Task: estimate the PET-OMat-S (machine-learned potential) result for a neutral titanium vacancy defect (site 4 of 4) in C2 Hf1 N3 Ti4 (R3m, no. 160) (40-site supercell, all Δμ = 0 relative to the elemental phases).
Answer: defect formation energy 5.9 eV

Q: What does hybrid DFT (HSE06) give for a neutral silver-on-gallium antisite defect in Ag1 Ga1 Sc1 (P-6m2, no. 187) (36-site supercell, all Δμ = 0 relative to the elemental phases) (remark: doubtful: it includes the strain energy of another functional's geometry)?
A: The defect formation energy is 1.2 eV.

Task: estimate the PBEsol+D3 result for a neutral selenium vacancy defect (next to 1 Al and 2 In) in Ag1 Al1 In4 Se8 (P-42m, no. 111) (28-site supercell, all Δμ = 0 relative to the elemental phases) (remark: doubtful: it includes the strain energy of another functional's geometry).
Answer: defect formation energy 2.3 eV

Q: What does rVV10 give for a neutral sulfur vacancy defect (next to 1 Mo and 2 W) in Mo3 S2 Se6 W1 (Pm, no. 6) (24-site supercell, all Δμ = 0 relative to the elemental phases)?
A: The defect formation energy is 3.5 eV.